DFT results

With r2SCAN+rVV10, we obtain for InTe2 (Cmcm, no. 63) a plasma frequency of 3.49 eV, a rms Fermi velocity of 7.57 ×10⁵ m/s, a resistivity times mean free path of 37.4 ×10⁻¹⁶ Ω m², a lowest plasma frequency of 1.57 eV, a highest plasma frequency of 5.39 eV and a resistivity times mean free path along best axis of 19.7 ×10⁻¹⁶ Ω m².